First-principles data

Within HSE06 on r2SCAN+rVV10 geometries, 6-layer AbACaCAbABcBCaCAbA WSe2 (stacking sequence read from the bottom up, capital letters denote anions) (remark: not checked against measurements) is found to have a calculated band-gap energy of 1.58 eV.

A substitutional W impurity at the Al site in α-Al2O3 (R-3c) (M_tot = 2 μ_B at q = +1, M_tot = 3 μ_B at q = 0) was studied in r2SCAN (remark: a lower state was found; such values missed their lab check), where its ΔE_rel at q = +1, initial geometry q = 0 equals 1.07 eV, its electron–phonon coupling strength (Huang–Rhys factor) in charge state +1, from the geometry of charge state 0 equals 12, its ħω_eff, charge state q = +1, along the +1/0 configuration coordinate equals 84 meV, its ΔE_rel at q = 0, initial geometry q = +1 equals 1.08 eV, its electron–phonon coupling strength (Huang–Rhys factor) in charge state 0, from the geometry of charge state +1 equals 12 and its ħω_eff, charge state q = 0, along the +1/0 configuration coordinate equals 83 meV.

Ca migration by the vacancy mechanism in MoC (P-6m2) (on Mo's site, paired with a vacancy of Mo) was studied in r2SCAN, where its Bader charge of Ca in the lowest-energy configuration equals 1.25 e, its μ(Ca) in the lowest-energy state equals 0 Bohr magnetons, its defect-induced volume change upon relaxation, lowest-energy state equals 0.9 Å³, its nearest calcium-carbon separation in the lowest-energy state equals 2.44 angstrom and its nearest calcium-molybdenum separation in the lowest-energy state equals 2.67 angstrom.

K-doped perovskite SrZrO3 with 1 V_O (2 K_Sr per 8 f.u.) (min-energy config. found, stress = 0, SG Pm) was studied in r2SCAN+rVV10 (remark: not checked against measurements), where its average Sr bond length equals 2.701 angstrom, its shortest Sr bond length equals 2.501 angstrom, its Sr effective coordination number equals 8.4, its maximum atomic displacement of Sr relative to its ideal position equals 0.22 angstrom, its average K bond length equals 2.991 angstrom and its shortest K bond length equals 2.605 angstrom.

Within r2SCAN, the 8 non-hydroxyl O atoms (those within 4 Å of the defect) at interstitial H (charge -1; as a hydroxyl; nearest metals Zn at 2.4 Å, Zn at 2.5 Å, In at 2.6 Å, Ga at 2.9 Å and Ga at 3.3 Å) in amorphous oxide with a metal composition of In:Ga:Zn = 2:3:1 (remark: not checked against measurements; a learned potential made the glass; metals trap two of the electrons, and in HSE06 such forms are almost never as stable as charge +1; includes a lasting rearrangement of the glass; without the cell's charged background, about 0.2 eV higher per unit of positive charge) is found to have an average initial-state O 1s core-level binding energy shift relative to the same atoms in the defect-free structure of -0.18 eV.

Within TASK on r2SCAN geometries, ZnTe (F-43m) with Cu on 3.12% of the Zn sites (5.6×10²⁰ cm⁻³) (periodic array of neutral dopants, at the undoped r2SCAN+rVV10 lattice, no spin-orbit coupling) (remark: the same calculation in HSE06 missed its lab check) is found to have a calculated doping-induced band gap change between the host-like band edges of -0.131 eV.

the reaction Co(Me-amd)2* → Co(CH3NC(CH3)NCH2)(Me-amd)* + H* on Co/Si-terminated CoSi(100) precovered with 10.2 H per nm² (1.56 nm² cell, Me-amd: N,N'-dimethylacetamidinate) was studied in optB88-vdW//rev-vdW-DF2 (remark: the same calculation in rev-vdW-DF2 missed its lab check on clean surfaces' barriers; the barrier may be far too high, as the path may not begin at the reactant's lowest pose; the clean surface was searched harder than the layer; it binds differently on the clean surface), where its ΔETS relative to the clean surface (gas-phase reference for both) equals 2.89 eV.

Within r2SCAN-D4//ωB97X-D3(BJ), the gas-phase dissociative ionization e⁻ + BMe2(CH2SiMe3) → BMe2 + CH2SiMe3⁺ (rearranged) + 2 e⁻ (remark: not checked against measurements) is found to have a 0 K thermochemical limit for the reaction of 10.72 eV.